With HSE06 on r2SCAN geometries, we obtain for the recoil ejection of H from the surface of Si(111) with an on-top H monolayer (one per top Si) plus an additional 0.9 HCl per nm² (1.15 nm² slab at 0 K, outermost H launched along the outward normal, 1 bond to substrate Si) (remark: the same calculation in r2SCAN missed its lab check on differences between elements' cohesive energies) a frozen-atom removal energy (to take neutral H far away with every atom frozen) of 3.45 eV.

With PBEsol on r2SCAN geometries, we obtain for the recoil ejection of F from the surface of initially clean Mo(100) with 2.5 F atoms added per nm² (0.79 nm² slab at 0 K, outermost F launched along the outward normal, 2 bonds to substrate Mo) (remark: the same calculation in r2SCAN missed its lab check on differences between elements' cohesive energies) a frozen-atom removal energy (to take neutral F far away with every atom frozen) of 5.87 eV.